Phosphorus replacing selenium in orthorhombic BaLaCuS$_2$Se (Cmcm) (1 out of 6) was studied in r2SCAN, where its net spin moment of the cell equals 1 μB and its largest spin moment on one atom equals 0.214 μB.
Within vdW-DF-C09, strontium replacing potassium in perovskite KVF$_3$ (1 out of 8) (remark: not the ground state) is found to have a net spin moment of the cell of 24.93 μB and a largest spin moment on one atom of 2.748 μB.
Cobalt replacing nickel in cubic Pd$_7$Ni (Fm$\bar{3}$m) (1 out of 4) was studied in r2SCAN (remark: doubtful), where its net spin moment of the cell equals 14.8 μB.
Within HSEsol, carbon replacing nitrogen (site 1 of 4) in rhombohedral Sn$_3$Ge$_2$SiN$_8$ (R3m) (1 out of 32) is found to have a net spin moment of the cell of 1 μB and a largest spin moment on one atom of 0.274 μB.
Within PBEsol, a neutral germanium vacancy (site 3 of 7) in trigonal Sn$_7$Ge$_7$Si$_2$ (P3m1) (48-atom simulation cell) (remark: doubtful) is found to have a net spin moment of the cell of 0.429 μB and a largest spin moment on one atom of 0.042 μB.
Within PBEsol, tungsten replacing vanadium in tetragonal zircon BiVO$_4$ (I4$_1$/amd) (1 out of 6) is found to have a net spin moment of the cell of 1 μB and a largest spin moment on one atom of 0.192 μB.
A neutral bromine vacancy in tetragonal Ba$_2$F$_2$BrI (P4mm) (24-atom simulation cell) was studied in r²SCAN+D3(BJ)-ATM, where its net spin moment of the cell equals 1 μB and its largest spin moment on one atom equals 0.021 μB.
Within rMS-RPBEl, a neutral Kr interstitial in BaMg2MnSe4 (Cmcm) (32-atom cell) is found to have a net spin moment of the cell of 0.001 μB and a largest spin moment on one atom of 4.281 μB.
Sulfur replacing fluorine (6-fold site) in tetragonal Cs$_2$NaAuF$_6$ (I4/mmm) (1 out of 18) was studied in PBEsol, where its net spin moment of the cell equals 1 μB and its largest spin moment on one atom equals 0.401 μB.
Within PBEsol, a neutral oxygen self-interstitial in rhombohedral LiLa$_2$FeO$_6$ (R$\bar{3}$) (40-atom simulation cell) (remark: not the ground state) is found to have a net spin moment of the cell of 12 μB and a largest spin moment on one atom of 2.215 μB.
Aluminum replacing tin (next to 3 S and 3 Se) in trigonal Hf$_2$Sn$_2$S$_5$Se$_3$ (P3m1) (1 out of 6) was studied in r2SCAN (remark: doubtful), where its net spin moment of the cell equals 0.228 μB and its largest spin moment on one atom equals 0.034 μB.
A neutral phosphorus vacancy (next to 2 B) in orthorhombic AlB$_2$P$_2$As (Cmc2$_1$) (72-atom simulation cell) was studied in PBEsol (remark: doubtful: it relaxed to a cell whose proportions differ from the given one's by over 8%), where its net spin moment of the cell equals 0.874 μB and its largest spin moment on one atom equals 0.212 μB.
A neutral arsenic vacancy (site 1 of 4) in rhombohedral Ga$_7$AlP$_4$As$_4$ (R3m) (48-atom simulation cell) was studied in r²SCAN+D3(BJ) (remark: doubtful), where its net spin moment of the cell equals 1 μB and its largest spin moment on one atom equals 0.104 μB.
Manganese replacing titanium in tetragonal SrTiO$_3$ (I4/mcm) (1 out of 8) was studied in PBEsol+U, where its net spin moment of the cell equals 3.001 μB and its largest spin moment on one atom equals 2.957 μB.
Within HSE06, ruthenium replacing calcium in cubic CaF$_2$ (1 out of 8) is found to have a net spin moment of the cell of 4 μB and a largest spin moment on one atom of 3.536 μB.
Within vdW-DF2, sulfur replacing nitrogen (next to 2 C) in monoclinic FeC$_6$N$_6$H$_8$O$_2$ (C2/m) (1 out of 12) is found to have a net spin moment of the cell of 9 μB and a largest spin moment on one atom of 3.736 μB.
Within GAM, a neutral strontium vacancy (site 2 of 2) in orthorhombic Sr$_3$VN$_3$ (Cmcm) (28-atom simulation cell) is found to have a net spin moment of the cell of 2 μB and a largest spin moment on one atom of 0.611 μB.
Phosphorus replacing oxygen in spinel Ni$_2$GeO$_4$ (1 out of 32) was studied in r2SCAN, where its net spin moment of the cell equals 31 μB and its largest spin moment on one atom equals 1.682 μB.
Within PBEsol, manganese replacing cadmium (next to 2 S, 1 Se and 1 Te) in triclinic Cd$_6$S$_4$SeTe (P1) (1 out of 12) is found to have a net spin moment of the cell of 5 μB and a largest spin moment on one atom of 4.137 μB.
A neutral sulfur vacancy (next to 3 Mn) in monoclinic Mn$_2$SnS$_6$ (C2/m) (27-atom simulation cell) was studied in r²SCAN+rVV10, where its net spin moment of the cell equals 20 μB and its largest spin moment on one atom equals 3.619 μB.
A neutral nickel vacancy (site 2 of 3) in orthorhombic Ni$_5$Si (Cmmm) (36-atom simulation cell) was studied in HSEsol (remark: doubtful), where its net spin moment of the cell equals 17.2 μB.
Lead replacing thallium (6-fold site) in monoclinic Tl$_2$MoO$_4$ (C2) (1 out of 8) was studied in PBEsol (remark: doubtful), where its net spin moment of the cell equals 0.500 μB and its largest spin moment on one atom equals 0.043 μB.
A neutral Cr vacancy in 2H-CrS2 (P63/mmc) (24-atom cell) was studied in r²SCAN+rVV10 (remark: doubtful), where its net spin moment of the cell equals 4 μB and its largest spin moment on one atom equals 1.877 μB.
Within MVS, a neutral phosphorus vacancy (next to 4 Al) in hexagonal GaAl$_2$P$_3$ (P6$_3$mc) (36-atom simulation cell) is found to have a net spin moment of the cell of 1.016 μB and a largest spin moment on one atom of 0.076 μB.